Calculations on Ag2Ti2VO6(PO4) (space group Pna21) (species: O2) with r²SCAN+rVV10 yield a reaction energy for O2 evolution of 2.13 eV per molecule and a first-step weight loss due to O2 release of 2.3 %.